Calculated properties

Within r2SCAN+rVV10, a (001)-oriented SrNbO<sub>3</sub>/P4mm-KNbO<sub>3</sub>/SrNbO<sub>3</sub> heterostructure with SrO-terminated electrodes under short-circuit boundary conditions (t<sub>FE</sub> = 17 cation layers, NbO<sub>2</sub>-terminated, cubic perovskite SrNbO<sub>3</sub> strained to the FE lattice, sharp interfaces, single domain) (remark: not checked against measurements; carriers spilled into the film in r2SCAN+rVV10, so barriers and fields reflect a pinned band edge, not the interface) is found to have a zero-field polarization P<sub>z</sub> of the local structure in the middle of the film of 12.5 μC cm⁻².
the gas-phase reaction SiH3(NHMe) → SiH3 + NHMe was studied in a collision-limit estimate on PBE0-D3(BJ) (remark: not checked against measurements), where its upper-limit estimate of log10(k<sub>∞</sub> / s⁻¹) at T = 200 °C equals -23.7, its upper-limit estimate of log10(k<sub>∞</sub> / s⁻¹) at T = 300 °C equals -16.4 and its upper-limit estimate of log10(k<sub>∞</sub> / s⁻¹) at T = 400 °C equals -11.3.
Within RPBE, RuAl(110) / TiN(111) (N-terminated) coincidence interface containing interstitial B (areal solute density 1/1.64 nm⁻², commensurate 13:21 surface cells, θ = 11.3°, ε(TiN) = 1.7%, -1.2%) (remark: not checked against measurements; an idealized interface, with no sites tried inside the TiN) is found to have a most negative segregation energy from an interstitial site in bulk RuAl (negative if segregation is favoured) of -0.88 eV.
Within r2SCAN-D4//ωB97X-D3(BJ), gaseous OsOF4 (name: tetrafluorooxoosmium) (remark: not checked against measurements) is found to have a vertical IP of 10.69 eV, a first adiabatic ionization energy of 10.46 eV, a vertical first electron affinity of 2.14 eV, an adiabatic EA of 3.01 eV and an anion VDE of 3.49 eV.
Within ωB97M-V/C-PCM//B3LYP-D4, the aqueous cleavage of the In-N bond of In(OH)F(H2O)-NHIn(OH)2(H2O) (a cluster model of InN) by HF2⁻ (3 further explicit waters, etchant at 1 mol/L, a path on which the metal first binds the new group) (remark: this method missed its lab check; the metal has fewer neighbors than in many solids, so may react far more easily than its film; the metal may hold too few waters; ωB97M-V's barriers on metals are below measured ones; forms with a further bridge, which can be much lower, were left out) is found to have a free energy of activation ΔG<sub>act</sub> (25 °C, max. rise from reactants or any prior minimum) of 78.1 kJ mol⁻¹ and a base-10 logarithm of the per-bond Eyring rate in s⁻¹ at 25 °C and an etchant concentration of 1 mol L⁻¹ of -0.9.
Within RPBE on r2SCAN+rVV10 geometries, one Pt atom on free-standing monolayer 1T-TiS2 with one S vacancy in the upper face (remark: not checked against measurements) is found to have an activation energy for passing through the sheet from above, starting from the landing site of 1.97 eV and an energy barrier for penetration through the sheet from below, measured from the landing site of 1.64 eV.
Within r2SCAN+rVV10, the ligand transfer F* + Si(CH3)4 → CH3* + SiF(CH3)3, which hands CH3 to a top Si atom (originally bonded to 3 O and 1 F) on amorphous SiO<sub>2</sub> surface with an F coverage of 4.1 nm⁻² (1.45 nm² supercell) (remark: this method missed its lab check on barriers; one patch of a glass that a learned potential made) is found to have an intrinsic barrier from the adsorbed state of 2.60 eV, an energy of the TS referenced to the separated reactants of 2.12 eV, a reverse activation energy from the adsorbed products of 2.65 eV and an overall barrier including desorption (largest rise from any state to a later one) of 2.60 eV.
One Ne atom in sp²-bonded amorphous BN (at the minimum-energy site of one simulation cell, centre 2.86 Å from the closest atom of the guest-free glass, closest contact Ne···N = 2.90 Å) was studied in PBE0-D3(BJ) on r2SCAN+rVV10 geometries (remark: not checked against measurements; the glass is a bond-switching model), where its solution energy (relative to the free gas, negative if bound) equals -0.01 eV.
Within harmonic transition-state theory on RPBE//rev-vdW-DF2, the reaction AlH(CH3)2* + RuCl2(CO)3* → AlH(CH3)2Cl* + RuCl(CO)3* on the Al-terminated RuAl(100) surface (remark: close to its periodic image, so may depend on the cell's size; only an estimate, as no saddle converged) is found to have a log10 k<sub>fwd</sub> (s⁻¹ per site, unit coverages) at 200 °C of 9.2, a log10 k<sub>fwd</sub> (s⁻¹ per site, unit coverages) at 300 °C of 9.9, a log10 k<sub>fwd</sub> (s⁻¹ per site, unit coverages) at 400 °C of 10.4 and a base-10 logarithm of the per-site reverse rate constant in s⁻¹ at 300 °C and unit coverages of 7.5.
Within r2SCAN+rVV10, SiCl4 adsorbed on a free monolayer of MoSe2 (coverage 0.66 per nm², intact) is found to have a net Bader charge of the adsorbate of -0.01 e and an E<sub>vac</sub>(after adsorption) − E<sub>vac</sub>(before adsorption) of -0.05 eV.
Within r2SCAN+rVV10, the reaction O-H* + (O)2Zr(C5H5)(NMe2)* → (O)3Zr(C5H5)* + HNMe2 (later ligand exchange; following O-H* + ZrCp(NMe2)3 → O-Zr(C5H5)(NMe2)2* + HNMe2 and then O-H* + O-Zr(C5H5)(NMe2)2* → (O)2Zr(C5H5)(NMe2)* + HNMe2; the grafted Zr is bonded to three O of the surface) on hydroxylated monoclinic ZrO2(-111), with 4.5 bridging OH per nm² (1.33 nm² cell) (remark: not checked against measurements) is found to have a reaction energy with products at infinite separation of 1.47 eV, an energy change of reaction up to the adsorbed products of 0.39 eV and a desorption energy of the gaseous product of 1.08 eV.
Within ωB97X-D3(BJ), gaseous GeF2Br2 (name: dibromodifluorogermane) is found to have a q<sub>Hirshfeld</sub>(Ge) of 0.52 e, a Hirshfeld partial charge on each fluorine atom of -0.21 e and a Hirshfeld partial charge on each bromine atom of -0.05 e.
Within ωB97X-D3(BJ), gaseous PtBr⁺ (triplet, cation of: platinum monobromide) is found to have a d(Pt–Br) of 2.266 Å.
The reaction Hf(NMe2)4 → Hf(NMe2)3* + NMe2* (Hf(NMe2)4 = tetrakis(dimethylamido)hafnium) at a full inhibitor layer of (dimethylamino)trimethylsilane (bound by SiMe3(NMe2) → SiC5H14N* + ½ H2; 2.0 per nm²) on bare W(110) (1.48 nm² cell, gas at 10 Pa) was studied in transition-state theory on optB88-vdW//r2SCAN+rVV10 (remark: not checked against measurements; an unconfirmed saddle; other bonds change too; the inhibitors move aside, over an unknown barrier; with estimated vibrations), where its lg(k/s⁻¹) for the reaction starting from the adsorbed state, 250 °C equals -10.0.
Within ωB97M-V/C-PCM//B3LYP-D4, the aqueous reaction H2O + H8Si4 (SMILES [SiH2]1[SiH2][SiH2][SiH2]1) → SiH2(OH)(SiH2SiH2SiH3) (1 M undissociated species in pure water, implicit solvent only) (remark: checked against only a few measurements) is found to have a ΔG<sub>rxn</sub> at 25 °C of -96.9 kJ mol⁻¹.
Within r2SCAN, F occupying the oxygen site in underdense a-InGaZnO<sub>4</sub> (ρ = 5.24 g cm⁻³) (in place of an O atom that had two Ga neighbors at 1.84 and 1.84 Å and one Zn neighbor at 2.04 Å) (remark: a learned potential made the glass; not checked against measurements; one site in one model; in a larger cell the conduction band may take its electrons; the ion has left its site, so it's more like an interstitial near a neutral vacancy) is found to have a (+1/-1) CTL below the CBM of -0.61 eV.
a pair of neutral Mo and Pt atoms in vacuum (lowest-lying state found, taken as positive with the positive pole at Pt) was studied in scalar-relativistic r2SCAN, where its permanent dipole moment (PDM) at R = 0.35 Å equals -0.48 D, its permanent dipole moment (PDM) at R = 0.4 Å equals -6.64 D, its permanent dipole moment (PDM) at R = 0.45 Å equals -2.03 D, its permanent dipole moment (PDM) at R = 0.5 Å equals -2.23 D, its permanent dipole moment (PDM) at R = 0.6 Å equals -4.08 D and its permanent dipole moment (PDM) at R = 0.7 Å equals -4.90 D.
Within B3LYP-D4/C-PCM with 12 explicit outer waters, aqueous-phase [Ge(C<sub>2</sub>O<sub>4</sub>)<sub>2</sub>(H<sub>2</sub>O)<sub>2</sub>] (octahedral, singlet, ligand bound by 4 carboxyl O; ligand, in any protonation state: oxalate) is found to have a mean germanium–carboxyl oxygen bond length of 1.908 Å, a mean Ge–O(water) bond distance of 1.891 Å, a number of hydrogen bonds donated to outer-sphere water molecules of 4 and a number of hydrogen bonds accepted from outer-sphere water molecules of 5.
Within PBE0-D3(BJ)//ωB97X-D3(BJ), the gas-phase dissociative ionization e⁻ + (CF3)2CHOH → (CF3)2COH + H⁺ + 2 e⁻ (parent molecule: hexafluoroisopropanol) is found to have a thermochemical onset at 0 K of 17.50 eV.
Hf(MeCp)2Me(OMe) adsorbed on bare Co(0001) (undissociated, 0.68 molecules/nm²) was studied in r2SCAN+rVV10 (remark: at best metastable, as a reacted form is lower in r2SCAN+rVV10), where its shortest C(adsorbate)-Co(surface) bond length equals 2.23 Å, its largest change in hafnium-carbon bond length on adsorption equals 0.202 Å, its largest change in hafnium-oxygen bond length on adsorption equals -0.023 Å and its largest change in carbon-hydrogen bond length on adsorption equals 0.021 Å.
An In atom (neighbours O at 2.07, 2.11, 2.13, 2.16 and 2.22 Å; nearest metal In at 3.25 Å; 3.79 Å from the defect) at an O vacancy (charge +1; the missing O was bonded to 1 In and 3 Zn; nearest metals In at 2.1 Å, Zn at 2.2 Å, Zn at 2.5 Å, Zn at 2.7 Å and Zn at 3.3 Å) in amorphous mixed oxide of indium, gallium and zinc in the atomic proportions 3:1:1 was studied in r2SCAN (remark: a learned potential made the glass; it may ionize in a larger cell; this form is never the stable one in HSE06), where its l = 0 component of the spin population in the atom's PAW augmentation sphere equals 0.006 electrons, its l = 1 projected spin population in the atom's PAW augmentation sphere equals 0.001 electrons and its l = 2 spin population in the atom's PAW augmentation sphere equals 0.000 electrons.
Within r2SCAN+rVV10, AlCl3 on Si(100)-(2×1) bearing an OH–H pair on every dimer in the same-side (non-alternating) arrangement along the row (molecular adsorption, coverage 0.85 nm⁻²) is found to have an E<sub>vac</sub>(after adsorption) − E<sub>vac</sub>(before adsorption) of 0.94 eV.
Within r2SCAN, monoclinic HfO<sub>2</sub> in P2<sub>1</sub>/c, no. 14 (monoclinic baddeleyite phase, a < b < c, β = 100°, [001] tension, all other stress components relaxed) (remark: this method missed its lab check) is found to have an ideal tensile strength σ<sub>ideal</sub> at the first Cauchy stress maximum of 16.9 GPa and an ideal strength to Young's modulus ratio of 0.084.
Within scalar-relativistic r2SCAN, an isolated pair of neutral F and Ti atoms (lowest electronic state found, the interaction energy over the bare nuclei's repulsion) (remark: not checked against measurements; r2SCAN's free Ti atom has a configuration that isn't the lowest in CCSD(T)) is found to have a screening function at an interatomic distance of 1.3 Å of 0.000419, a screening function at an interatomic distance of 1.4 Å of -0.00121 and a screening function at an interatomic distance of 1.5 Å of -0.00233.
Within RPBE//rev-vdW-DF2, the SiCl<sub>2</sub> adsorbate on Ir(111) (remark: the same calculation in rev-vdW-DF2 missed its lab check on binding energies) is found to have a harmonic Gibbs free energy of adsorption at 10 Pa and 200 °C of -1.30 eV, a harmonic Gibbs free energy of adsorption at 10 Pa and 300 °C of -1.03 eV and a harmonic Gibbs free energy of adsorption at 10 Pa and 400 °C of -0.77 eV.
Within RPBE on rescaled r2SCAN geometries, interstitial F in TiSi in Pnma (most stable site, F next to 4 Ti and 4 Si, F taken from HF with release of H2) (remark: not checked against measurements) is found to have a solution energy without ZPE correction of 2.63 eV and a ZPE-corrected solution energy (ZPE from r2SCAN) of 2.59 eV.
Within ωB97M-V//ωB97X-D3(BJ), the gas-phase dissociation SnCl2(OiPr) → SnCl2 + OiPr (remark: not checked against measurements) is found to have a bond dissociation energy (BDE) at 0 K of 1.38 eV.
Within LDA, rutile TiO<sub>2</sub> with 2 Al_Ti and 1 V_O per 8-f.u. cell (lowest arrangement found, (110) film strained 50% of the way to the lattice of IrO2, space group Cm) (remark: not checked against measurements) is found to have an energy cost of straining the stress-free cell of 38.0 meV per formula unit, an average in-plane stress σ<sub>avg</sub> (> 0 for tension) of 6.6 GPa, an in-plane misfit strain from the basal lattice constant (tensile positive) of -0.71 % and a strain applied to the film plane via the c lattice parameter (tension positive) of 3.63 %.
one Ta atom on a defect-free, freestanding hexagonal SiO<sub>2</sub> bilayer (at the highest point of the minimum-energy path through the sheet) was studied in r2SCAN+rVV10 (remark: a lower path may be missing), where its vertical distance from the sheet midplane equals 1.23 Å, its Bader partial charge of tantalum equals 0.34 e, its Hirshfeld moment on Ta equals 3.68 μ_B, its net spin magnetization equals 5 μ_B, its shortest Ta–O distance d<sub>min</sub> equals 2.34 Å and its shortest Ta–Si distance d<sub>min</sub> equals 2.91 Å.
Within PBE0-D3(BJ)//ωB97X-D3(BJ), the gas-phase dissociation RhCp(CNMe) → RhCp + CNMe (CNMe: methyl isocyanide) (remark: not checked against measurements; a ground state's spin is unsure) is found to have a bond dissociation energy (BDE) at 0 K of 1.99 eV.
Within HSE06 on r2SCAN geometries, a Zn atom (neighbours O at 1.86, 1.96 and 2.02 Å; nearest metal Zn at 2.99 Å; 2.1 Å from the defect) at an O vacancy (charge +1; the missing O was bonded to 1 Ga and 3 Zn; nearest metals Zn at 1.9 Å, Zn at 1.9 Å, Ga at 2.0 Å, Zn at 2.1 Å and Zn at 3.7 Å) in amorphous Ga-Zn mixed oxide with a molar Ga-to-Zn ratio of 1:1 (remark: not checked against measurements; a learned potential made the glass; the isotropic part lacks core polarization; this form is never the stable one in HSE06) is found to have a ⁶⁷Zn isotropic hyperfine parameter A<sub>iso</sub> of 44.6 MHz, a smallest-magnitude principal value of the ⁶⁷Zn hyperfine tensor of 39.4 MHz, a ⁶⁷Zn hyperfine principal value (intermediate in magnitude) of 41.3 MHz and a zinc-67 principal hyperfine parameter A of largest magnitude of 53.0 MHz.
Within r2SCAN+rVV10, the reaction BH3(g) → BH2* + H* (dissociative adsorption; BH2 goes to the Si atom and H to the P atom) at the two atoms of one dimer (bare Si and bare P) on unpassivated, adsorbate-free Si(001) surface, 2×1 (2.36 nm² supercell) (remark: not checked against measurements) is found to have a ΔE<sub>ads</sub> before reaction (negative if bound) of -1.70 eV and an energy change on going from the separated reactants to the product of -1.16 eV.